IrCo5 [P-62m, #189], under +2.4% shear between [1-100] and [0001] by vdW-DF-C09 -> density of states within about 0.2 eV of the Fermi level 1.345 states/eV per atom, spin polarisation near the Fermi level 2.23 %, largest spin moment on one atom 1.589 μB
ReMo2S3Se3 [P3m1] by DFT (LDA) -> density of states within about 0.2 eV of the Fermi level 0.451 states/eV per atom
Y3RhZn2 [P4/mmm, #123] by DFT (LDA) (remark: doubtful) -> density of states within about 0.2 eV of the Fermi level 0.796 states/eV per atom
In5N3As2 [I4/mmm, #139] by DFT-r2SCAN (remark: doubtful: the k-mesh, or the interpolation on it, may be too coarse) -> density of states within about 0.2 eV of the Fermi level 0.390 states/eV per atom
Au4Ga3P3 [P3m1, #156] by DFT-HSE06 -> density of states within about 0.2 eV of the Fermi level 0.255 states/eV per atom
Ag3Au3Sn2 [R3m, #160] by TPSS -> density of states within about 0.2 eV of the Fermi level 0.235 states/eV per atom
Ca6Cr2O [Fm-3m] by DFT-HSE06 (remark: not the ground state) -> density of states within about 0.2 eV of the Fermi level 0.560 states/eV per atom, spin polarisation near the Fermi level -11.69 %, largest spin moment on one atom 4.755 μB
MnPd3Zn4 [P4/mmm, #123], (001) biaxial strain, ε_∥ = +2%, ε_⊥ = 0 by DFT-PBEsol -> density of states within about 0.2 eV of the Fermi level 0.424 states/eV per atom, spin polarisation near the Fermi level -19.93 %, largest spin moment on one atom 3.151 μB, energy relative to the unstrained cell 8.887 meV/atom, mean in-plane stress, positive in tension 5.100 GPa
BaLi4Y4 [I4/mmm, #139] by DFT-PBEsol -> density of states within about 0.2 eV of the Fermi level 1.145 states/eV per atom, elastic constant C11 51.81 GPa, elastic constant C12 0.97 GPa, elastic constant C13 12.26 GPa, elastic constant C33 44.73 GPa, elastic constant C44 12.04 GPa
Y4Sb3S [Pmm2, #25], lattice parameters set to Y4Sb3Se values by WC -> density of states within about 0.2 eV of the Fermi level 0.367 states/eV per atom
LuNi2Al5 [Immm, #71] by DFT-PBEsol -> density of states within about 0.2 eV of the Fermi level 0.301 states/eV per atom
Rh7Cd [Fm-3m], on the lattice of Rh7In by WC -> density of states within about 0.2 eV of the Fermi level 1.262 states/eV per atom
Ir2PtNiSi4 [Amm2, #38] by DFT-r2SCAN -> density of states within about 0.2 eV of the Fermi level 0.275 states/eV per atom
Mg2Y6N [Fm-3m, #225], -1.6% equibiaxial strain in (001) by DFT-HSE06 -> density of states within about 0.2 eV of the Fermi level 0.544 states/eV per atom, energy relative to the unstrained cell 4.454 meV/atom, mean in-plane stress, positive in tension -1.711 GPa
ZrPd2CoSi4 [Pm, #6] by DFT-PBEsol -> density of states within about 0.2 eV of the Fermi level 0.359 states/eV per atom
Ca2CuO3 [Immm], at 20 GPa by PBEsol+U -> density of states within about 0.2 eV of the Fermi level 0.109 states/eV per atom